Calculated properties

| Compound | Space group | Theory | CBM effective mass [mₑ] |
|---|---|---|---|
| Cu3AsSe2S2 | C2 | HSE06 + spin-orbit coupling | 0.38 |
| Bi1 In2 O8 Ru1 | Cmmm | r2SCAN meta-GGA | 6.40 |
| I2 Si1 Tb2 | P-3m1 | r2SCAN+rVV10 | 0.28 |
| KHfH2Cl8 | P-1 | r2SCAN+rVV10 | 17.00 |
| Sn2SiF8 | C2/m | r2SCAN+rVV10 | 1.60 |
| Cs4 H4 O16 S3 Se1 | P1 | r2SCAN meta-GGA | 1.30 |
| Br2 Pr1 | R3m | r2SCAN+rVV10 | 1.70 |
| Ca1 F6 Nb1 | C2/m | r2SCAN meta-GGA | 6.10 |